Computed values

[G₀W₀@PBEsol] Ni-In compound Ni3In (space group Pm-3m, No. 221): inelastic lifetime τ of 2 eV electrons from PBEsol-based G0W0 = 5.5 fs, hot-electron inelastic scattering length at 2 eV by G0W0 starting from PBEsol = 6.1 nm, hot-electron inelastic scattering length at 5 eV by G0W0 starting from PBEsol = 2.0 nm, G0W0/PBEsol hot-hole lifetime at 2 eV = 1.3 fs, hot-hole inelastic scattering length at 2 eV by G0W0 starting from PBEsol = 0.2 nm, majority-to-minority electron IMFP ratio λ↑/λ↓ at 2 eV from G₀W₀ with a PBEsol starting point = 1.7
[G₀W₀@PBEsol] Ni-Zn-Sn compound NiZnSn (space group F-43m, No. 216), start: PBEsol: inelastic lifetime τ of 2 eV electrons from PBEsol-based G0W0 = 9.4 fs, hot-electron inelastic scattering length at 2 eV by G0W0 starting from PBEsol = 8.8 nm, G0W0/PBEsol hot-hole lifetime at 2 eV = 4.5 fs, hot-hole inelastic scattering length at 2 eV by G0W0 starting from PBEsol = 0.72 nm, hot-electron inelastic scattering length at 5 eV by G0W0 starting from PBEsol = 3.2 nm
[G₀W₀@PBEsol] L12 MnPt3: inelastic lifetime τ of 2 eV electrons from PBEsol-based G0W0 = 5.1 fs, hot-electron inelastic scattering length at 2 eV by G0W0 starting from PBEsol = 1.6 nm, hot-electron inelastic scattering length at 5 eV by G0W0 starting from PBEsol = 1.6 nm, G0W0/PBEsol hot-hole lifetime at 2 eV = 3.2 fs, hot-hole inelastic scattering length at 2 eV by G0W0 starting from PBEsol = 1.2 nm, majority-to-minority electron IMFP ratio λ↑/λ↓ at 2 eV from G₀W₀ with a PBEsol starting point = 6.2
[G₀W₀@PBEsol] Cr3Si-type Ti3Pt, start: PBEsol: inelastic lifetime τ of 2 eV electrons from PBEsol-based G0W0 = 3.39 fs, hot-electron inelastic scattering length at 2 eV by G0W0 starting from PBEsol = 0.8 nm, G0W0/PBEsol hot-hole lifetime at 2 eV = 1.9 fs, hot-hole inelastic scattering length at 2 eV by G0W0 starting from PBEsol = 0.7 nm, hot-electron inelastic scattering length at 5 eV by G0W0 starting from PBEsol = 0.4 nm
[G₀W₀@PBEsol] schreibersite (Fe3P): inelastic lifetime τ of 2 eV electrons from PBEsol-based G0W0 = 2.6 fs, hot-electron inelastic scattering length at 2 eV by G0W0 starting from PBEsol = 0.5 nm, hot-electron inelastic scattering length at 5 eV by G0W0 starting from PBEsol = 0.5 nm, G0W0/PBEsol hot-hole lifetime at 2 eV = 2.8 fs, hot-hole inelastic scattering length at 2 eV by G0W0 starting from PBEsol = 0.2 nm, majority-to-minority electron IMFP ratio λ↑/λ↓ at 2 eV from G₀W₀ with a PBEsol starting point = 8.9
[G₀W₀@PBEsol] Fe2CoB2 (iron cobalt boride) (space group P4/mbm, No. 127): inelastic lifetime τ of 2 eV electrons from PBEsol-based G0W0 = 2.6 fs, hot-electron inelastic scattering length at 2 eV by G0W0 starting from PBEsol = 1.1 nm, hot-electron inelastic scattering length at 5 eV by G0W0 starting from PBEsol = 0.7 nm, G0W0/PBEsol hot-hole lifetime at 2 eV = 2.7 fs, hot-hole inelastic scattering length at 2 eV by G0W0 starting from PBEsol = 0.5 nm, majority-to-minority electron IMFP ratio λ↑/λ↓ at 2 eV from G₀W₀ with a PBEsol starting point = 5.7
[G₀W₀@PBEsol] Sr-Ru compound SrRu2 (space group Fd-3m, No. 227), start: PBEsol: inelastic lifetime τ of 2 eV electrons from PBEsol-based G0W0 = 3.5 fs, hot-electron inelastic scattering length at 2 eV by G0W0 starting from PBEsol = 1.3 nm, G0W0/PBEsol hot-hole lifetime at 2 eV = 1.8 fs, hot-hole inelastic scattering length at 2 eV by G0W0 starting from PBEsol = 0.5 nm, hot-electron inelastic scattering length at 5 eV by G0W0 starting from PBEsol = 0.7 nm
[G₀W₀@PBEsol] Fe-Ni compound Fe5Ni7 (space group C2/m, No. 12): inelastic lifetime τ of 2 eV electrons from PBEsol-based G0W0 = 2.8 fs, hot-electron inelastic scattering length at 2 eV by G0W0 starting from PBEsol = 1.5 nm, hot-electron inelastic scattering length at 5 eV by G0W0 starting from PBEsol = 1.3 nm, G0W0/PBEsol hot-hole lifetime at 2 eV = 2.2 fs, hot-hole inelastic scattering length at 2 eV by G0W0 starting from PBEsol = 0.3 nm, majority-to-minority electron IMFP ratio λ↑/λ↓ at 2 eV from G₀W₀ with a PBEsol starting point = 21.6